Simulation summary

With WC, we obtain for HfSi (Pnma) (on the lattice of TiSi) a near-Fermi-level density of states (DOS, window half-width ≈ 0.4 eV) of 0.224 states/eV per atom. With DFT-LDA, we obtain for AlB2P3 (P-6m2) a near-Fermi-level density of states (DOS, window half-width ≈ 0.4 eV) of 0.240 states/eV per atom. With GGA-PBE, we obtain for NbHf3O8 (P-4m2, tetragonal) (+1% equibiaxial strain in (001)) (remark: doubtful: the average over energy may be far from the value at the Fermi level itself, and can even change the other way) a near-Fermi-level density of states (DOS, window half-width ≈ 0.4 eV) of 0.257 states/eV per atom. With GGA-PBE, we obtain for Nb8N5 (Cmmm, orthorhombic) a near-Fermi-level density of states (DOS, window half-width ≈ 0.4 eV) of 0.540 states/eV per atom. Calculations on FeTaGe (P-62m, hexagonal) (nonmagnetic calculation) with r2SCAN+rVV10 yield a near-Fermi-level density of states (DOS, window half-width ≈ 0.4 eV) of 0.680 states/eV per atom and a ΔE relative to the FM-initialized calculation of 320.6 meV per Fe atom. With r²SCAN, we obtain for Pt4RuMoSi6 (Pm, monoclinic) (+3.38% shear, axes [010] and [001]) a near-Fermi-level density of states (DOS, window half-width ≈ 0.4 eV) of 0.270 states/eV per atom. With GGA-PBE, we obtain for Bi3Zr5As (P63/mcm, hexagonal) a near-Fermi-level density of states (DOS, window half-width ≈ 0.4 eV) of 0.619 states/eV per atom. Calculations on Ni2PCl (P4mm) with GGA-PBE yield a near-Fermi-level density of states (DOS, window half-width ≈ 0.4 eV) of 0.851 states/eV per atom. With optB88-vdW, we obtain for AlMg14Sb (P-6m2, hexagonal) a near-Fermi-level density of states (DOS, window half-width ≈ 0.4 eV) of 0.401 states/eV per atom. With rev-vdW-DF2, we obtain for ordered HfSe1.5Te0.5 (P-3m1, trigonal) (P-3m1 site ordering, fraction of unlike pairs = 12%) a near-Fermi-level density of states (DOS, window half-width ≈ 0.4 eV) of 0.164 states/eV per atom. Calculations on Mo3VS7Se (Cm) (+1.12% shear strain between [001] and [010]) with DFT-LDA (remark: doubtful) yield a near-Fermi-level density of states (DOS, window half-width ≈ 0.4 eV) of 0.255 states/eV per atom. Calculations on Al5Ta (P6322, hexagonal) with WC (remark: doubtful) yield a near-Fermi-level density of states (DOS, window half-width ≈ 0.4 eV) of 0.468 states/eV per atom.